Computed values

We ran r2SCAN+rVV10 on Hf2Ni2GaBi (space group I-42d) and found that its hole mass (harmonic mean over directions) is 0.495 m_e.
When the (10-10) surface of InTeS2 (space group R-3m, #166) (4.4-Å-thick slab) is calculated with DFT (PBEsol), the work function is 5.22 eV.
We ran DFT (PBEsol) on the (11-20) surface of BaPd2Ga (space group R-3m, #166) (4.4-Å-thick slab) and found that its calculated band gap is 0.00 eV.
When a Sb-on-S substitution (site 6 of 6) in TaWS3Se (space group Pm, #6) (1/12 substitution) is calculated with optB88-vdW (remark: doubtful: the cells may differ in a second way, such as a distortion that only some of them made, so their differences needn't come from the stated change), the density of states within about 0.4 eV of the Fermi level is 0.459 states/eV per atom.
We ran DFT (PBEsol) on Ta substituting for Sc (8-fold site) in Sc4Pt3Ag (space group R-3m) (1 in 16) and found that its substitution energy is 1.77 eV.
We ran DFT-LDA on the (010) surface of Y2ScIn3Se6 (space group C2/m, #12) (18.0-Å-thick slab) and found that its electron affinity is 3.41 eV.
When the (110) surface of TiCrMnAl (space group F-43m, #216) (6.3-Å-thick slab) is calculated with DFT-LDA, the magnetic moment is 1.14 μB per atom.
When In2AlGa3P6 (space group Cm, #8) is calculated with PET-OMAD-S (machine-learned potential), the longitudinal speed of sound in a polycrystal is 5.232 km/s, the transverse speed of sound in a polycrystal is 2.874 km/s and the elastic Debye temperature is 340.9 K.
When Mn2NiPtS4O16 (space group C2/m, #12) is calculated with LDA+U, the largest spin moment on one atom is 4.717 μB.
We ran PET-OMAD-S (machine-learned potential) on a neutral Te-on-Se antisite (site 2 of 3) in Pb4Sn2Se3Te3 (space group P1) (24-atom cell, from the pure elements) and found that its formation energy is 0.30 eV.
We ran hybrid DFT (HSE06) on the (11-20) surface of V2Fe (space group P-3m1, #164) (8.1-Å-thick slab) and found that its density of states within about 0.2 eV of the Fermi level is 0.517 states/eV per atom.
We ran r2SCAN+SOC on a neutral Zn-site vacancy (site 3 of 3) in Y6Zn5Al (space group Cmmm, #65) (supercell of 36 atoms) and found that its density of states within about 0.4 eV of the Fermi level is 0.760 states/eV per atom.
We ran r2SCAN+SOC on a 2D slab of WSnS2Se2 (space group Cm, #8) (1-layer) (remark: doubtful) and found that its work function is 5.82 eV.
We ran DFT (r2SCAN) on a neutral At-site vacancy (7-fold site) in BaH2At (space group Cm, #8) (supercell of 32 atoms) and found that its net spin moment of the cell is 1 μB and its largest spin moment on one atom is 0.024 μB.
When CdZn2STe2 (space group P3m1) is calculated with DFT (r2SCAN), the electron effective mass is 0.14 electron masses.
When SnSiBi2Te6 (space group P31m, #157) is calculated with r2SCAN+rVV10, the hole mass (harmonic mean over directions) is 0.363 m_e and the energy of mixing from SnBiTe3 and SiBiTe3 in the P-31m structure is 5.796 meV/atom.
When an Y-on-Mo substitution in MoIr3 (space group P6_3/mmc, #194) (1/6 substitution) is calculated with HSE12s+SOC, the density of states within about 0.4 eV of the Fermi level is 0.423 states/eV per atom.
We ran PBEsol+DMFT on the (10-10) surface of Sc3CoAl3Sn2 (space group P-62m, #189) (6.0-Å-thick slab) and found that its largest lasting moment of a d shell in the paramagnet is 0.154 μB, its largest instantaneous moment of a d shell is 1.403 μB and its mass enhancement of the quasiparticles is 1.083.
We ran DFT (PBEsol) on neutral interstitial P in In3N2P (space group Cc, #9) (36-atom cell, chemical potentials of the pure elements) and found that its formation energy is 2.46 eV.
When a Cl-on-F substitution in PtAgF6 (space group R-3, #148) (1/24 substitution) is calculated with DFT (r2SCAN), the lattice constant a is 5.134 Å, the lattice constant c is 14.77 Å, the mean distance from the doped site to its nearest neighbour is 2.229 Å and the change in volume per atom is 2.973 %.
We ran DFT (r2SCAN) on La4GaSb (space group C2/c, #15) and found that its formation energy is -0.72 eV per atom.
We ran DFT (r2SCAN) on an In-on-Zn substitution (site 1 of 6) in Mg2Zn6S7Se (space group Cm, #8) (1/12 substitution) and found that its calculated widest gap near the Fermi level is 2.018 eV and its calculated gap between filled and empty levels is 0.000 eV.
We ran PET-OMAD-S (machine-learned potential) on the (101) surface of Sc2ZrGa2 (space group P4/mbm, #127) (12.3-Å-thick slab) (remark: doubtful: the cells may differ in a second way, such as a distortion that only some of them made, so their differences needn't come from the stated change) and found that its surface energy is 1.42 J/m².
We ran DFT (r2SCAN) on LiZnCdGaSe4 (space group I-4, #82) and found that its transverse speed of sound in a polycrystal is 2.069 km/s and its elastic Debye temperature is 237.4 K.